PBEsol gives the (100) surface of SrIr2Si2 (space group P4/nmm) (4.1 Å film) (remark: doubtful) an electronic density of states near the Fermi level (within about 0.2 eV) of 0.371 states/eV per atom.

r2SCAN gives a Ga₃Mg(111) slab (space group Pm3̄m, #221) (4.8 Å film) (remark: doubtful: the k-mesh, or the interpolation on it, may be too coarse) an electronic density of states near the Fermi level (within about 0.2 eV) of 0.405 states/eV per atom.

WC gives the (100) surface of Mg2YAu2 (space group I4/mmm) (6.1 Å film) an electronic density of states near the Fermi level (within about 0.2 eV) of 0.635 states/eV per atom.

AM05 predicts that Ag8Al (space group I4/mmm) has an electronic density of states near the Fermi level (within about 0.2 eV) of 0.274 states/eV per atom.

r2SCAN predicts that a Ga₅NiPdSr(010) slab (space group Imm2, #44) (17.8 Å film) has an electronic density of states near the Fermi level (within about 0.2 eV) of 0.372 states/eV per atom.

r2SCAN+SOC predicts that a GaCu₂Zr(110) slab (space group Fm3̄m, #225) (8.7 Å film) has an electronic density of states near the Fermi level (within about 0.2 eV) of 0.404 states/eV per atom.

PBEsol gives a Pd₃S₂(101̄1) slab (space group R32, #155) (8.7 Å film) an electronic density of states near the Fermi level (within about 0.2 eV) of 0.434 states/eV per atom.

BEEF-vdW predicts that a PdRhIr(101̄0) slab (space group P3̄m1, #164) (4.7 Å film) has an electronic density of states near the Fermi level (within about 0.2 eV) of 1.599 states/eV per atom.